DFT results

formula  space group  system  theory  remark  mean electron mass [electron masses]  experiment
In2Se3  Cm  -  r²SCAN, without spin-orbit coupling, over all directions  -  0.45  In2Se3 (phase not stated): electron mass = 0.24 m_e
CaICl  C2/m  -  HSE06 with spin-orbit coupling where it matters, over all directions  -  0.96  -
rhombohedral Cd2TeS  R3m  carriers: both  HSE06 with spin-orbit coupling where it matters, over all directions  -  0.14  -
SrY2H4O2  I4/mmm  -  r²SCAN, without spin-orbit coupling, over all directions  -  1.00  -
cubic Lu4C3  I-43d  carriers: electrons  HSE06 with spin-orbit coupling where it matters, over all directions  -  0.30  -
cubic TmGaF6  Fm-3m  -  HSE06 with spin-orbit coupling where it matters, over all directions  without spin-orbit coupling  0.57  -
trigonal Ge3W4S11  P-3  -  r²SCAN+rVV10, without spin-orbit coupling, over all directions  -  0.49  -
rhombohedral Tl2BaTe2  R-3m  -  HSE06 with spin-orbit coupling where it matters, over all directions  -  0.41  -